Simulation summary

Formula & Space group & Theory & Result \\
\hline
LaPuBr$_{6}$ & R$\bar{3}$, No. 148 & r2SCAN+rVV10 & valence-band separation E$_{v1}$ − E$_{v2}$ within the VBM spin channel 0.19 eV; ΔE to VB top of opposite spin 1.59 eV \\
TlCdSeCl & P3m1 & r2SCAN+rVV10 & m$_{e}$* (∥ ab) 0.20 m_e; electron effective mass m$_{e}$* along the c direction 0.46 m_e \\
PtSn$_{2}$Bi$_{2}$Se$_{2}$ & C2/m, No. 12 & r2SCAN+rVV10 & R at λ = 450 nm 59 %; R at λ = 550 nm 55 %; R at λ = 633 nm 54 %; R at λ = 650 nm 53 % \\
W$_{2}$Mo & I4/mmm, No. 139 & r²SCAN & maximum ρλ over the transport axes 8.40 ×10⁻¹⁶ Ω m² \\
EuPuN$_{2}$ & R$\bar{3}$m, No. 166 & r²SCAN & absolute value of the spin moment μ$_{S}$ at the Eu site (SOC included) 6.50 Bohr magnetons; absolute value of the spin moment μ$_{S}$ at the Pu site (SOC included) 3.70 Bohr magnetons; absolute value of the spin moment μ$_{S}$ at the N site (SOC included) 0.23 Bohr magnetons; net μ$_{spin}$ (SOC) 10.82 μB per formula unit \\
YCo$_{3}$Zn$_{2}$ & P6/mmm, No. 191 & r²SCAN & shortest Co–Zn bond length 2.50 Å; shortest Y–Zn bond length 2.89 Å \\
La4Al2O9 & P21/c & r²SCAN & volume per atom 15.7 Å³/atom \\
Rb2Cu2CrTe4 & C2/m & r2SCAN+rVV10 & electron occupation of the 5s subshell per tellurium atom 1.8; band center ε_5s − E$_{F}$ of occupied Te states -11.01 eV; electron occupation of the 5p subshell per tellurium atom 4.8; band center ε_5p − E$_{F}$ of occupied Te states -2.53 eV \\
Sc$_{6}$Ru$_{5}$Pt & Immm, No. 71 & r²SCAN & calculated electronic band gap E$_{g}$ with SOC included 0.00 eV \\
Li$_{2}$PaCl$_{6}$ & P4$_{2}$/mnm, No. 136 & r²SCAN & on-site magnetic moment m_Pa 0.93 Bohr magnetons \\
SrCaY2Se4 & P2/m & r2SCAN+rVV10 & λ$_{dip}$ (reflectance) 550 nm; reflectivity at the dip 5 % \\
LiGaCl$_{4}$ & P2$_{1}$/c, No. 14 & r²SCAN & heat of formation -1.61 eV atom⁻¹ \\
Li$_{2}$W$_{2}$O$_{7}$ & P$\bar{1}$, No. 2 & r2SCAN shifted to the HSE06 gap & n(589 nm) at 39° from the b axis 1.96; n (λ = 589 nm, E at 10° to c) 2.05; principal refractive index at 589 nm (37° from a) 2.07 \\
Ag3InSn2 & Cmcm & r²SCAN & electron occupation of the 5s subshell per tin atom 1.7; band center ε_5s − E$_{F}$ of occupied Sn states -7.10 eV; electron occupation of the 5p subshell per tin atom 2.7; band center ε_5p − E$_{F}$ of occupied Sn states -3.01 eV \\
La$_{2}$H$_{2}$TeS & P$\bar{3}$m1, No. 164 & r²SCAN & heat of formation -1.65 eV atom⁻¹ \\
NbVTe4 & P2/m & HSE06 & calculated VBM–CBM gap 0.00 eV \\
La$_{2}$RuAuN & P4/mmm, No. 123 & r²SCAN & G 41.1 GPa; Young's modulus E 110 GPa; Poisson ratio (ν) 0.33; theoretical density 9.17 g/cm³; bulk modulus 104 GPa; elastic anisotropy index Aᵁ 2.0 \\
SrPtF6 & R-3 & r²SCAN & bulk elastic modulus 17 GPa \\
Zr$_{2}$VGe$_{2}$ & P4/mbm, No. 127 & r²SCAN & intraband plasma frequency 1.78 eV; √⟨v_F²⟩ 1.95 ×10⁵ m/s; bulk resistivity × electron mean free path 34.0 ×10⁻¹⁶ Ω m²; plasma frequency along the direction where it is lowest 1.69 eV; highest plasma frequency ω$_{p}$ in any direction 1.82 eV; ρλ along the most favorable axis 32.9 ×10⁻¹⁶ Ω m² \\
UMn2Si2 & I4/mmm & r²SCAN & maximum ρλ over the transport axes 46.9 ×10⁻¹⁶ Ω m² \\
CsLiTeBr6 & P312 & r2SCAN+rVV10 & electron effective mass 3.10 m_e \\
Sc$_{4}$PbC$_{2}$S & P$\bar{6}$m2, No. 187 & r²SCAN & DOS(E$_{F}$) 0.19 per eV per atom \\
Rb2U3IrO12 & R-3m & r²SCAN & valence-band hole effective mass within the ab plane 2.1 m_e; hole mass parallel to the c-axis 2.5 m_e \\
Gd$_{2}$H$_{4}$Se & R$\bar{3}$m, No. 166 & r²SCAN & n-type DOS effective mass 4.4 m_e; electron effective density of states (Nc) at 300 K 2.3e+20 cm⁻³; energy offset of the next same-spin conduction band 0.02 eV; effective hole mass 0.27 m_e; m*$_{DOS}$,h 0.42 m_e; valence band effective density of states N$_{v}$ at 300 K 6.9e+18 cm⁻³ \\